First-principles data

compound; functional; remark; ΔE_diss(0 K) [eV]
the gas-phase dissociation TaO(OMe)2⁺ → TaO(OMe)⁺ + OCH3; ωB97M-V//ωB97X-D3(BJ); not checked against measurements; 5.01
gas-phase cleavage of the parent ion BF(OH)₂⁺ into the fragment ion B(OH)₂⁺ and atomic F; ωB97M-V//ωB97X-D3(BJ); not checked against measurements; 1.75
W(NH₂) + F⁺ dissociation channel of isolated WF(NH₂)⁺; ωB97M-V//ωB97X-D3(BJ); "not checked against measurements; a ground state's spin is unsure"; 15.94
the gas-phase dissociation VCl4⁻ → VCl3 + Cl⁻; ωB97M-V//ωB97X-D3(BJ); "not checked against measurements; unsure, as CCSD(T) disagrees"; 3.53
the gas-phase dissociation MoO2H2⁻ → Mo(O)H2⁻ + O; ωB97M-V//ωB97X-D3(BJ); "not checked against measurements; unsure, as CCSD(T) disagrees; a ground state's spin is unsure"; 7.33
gas-phase dissociation Si(iBu)F3⁻ → SiF3 + iBu⁻; ωB97M-V//ωB97X-D3(BJ); "not checked against measurements; the ion is at best metastable; a dipole-bound anion wouldn't show in this basis"; 3.37
gas-phase dissociation InH2(NMe2)⁻ → InH(NMe2) + H⁻; ωB97M-V//ωB97X-D3(BJ); not checked against measurements; 2.77
gas-phase dissociation Zr(MeCp)Me(OMe)⁻ → Zr(MeCp)(OMe)⁻ + CH3; ωB97M-V//ωB97X-D3(BJ); "not checked against measurements; a ground state's spin is unsure"; 2.84
gas-phase reaction Ir(SiH₃)(CO)₂⁻ → Ir(CO)₂⁻ + SiH₃; ωB97M-V//ωB97X-D3(BJ); not checked against measurements; 2.91
CClBr + F⁺ dissociation channel of isolated CFClBr⁺; ωB97M-V//ωB97X-D3(BJ); not checked against measurements; 13.62
gas-phase dissociation GeMe(OMe)⁻ → Ge(OMe) + CH3⁻; ωB97M-V//ωB97X-D3(BJ); not checked against measurements; 3.07
V(CF₃)Cl₂ + Cl⁺ dissociation channel of isolated V(CF₃)Cl₃⁺; ωB97M-V//ωB97X-D3(BJ); not checked against measurements; 6.57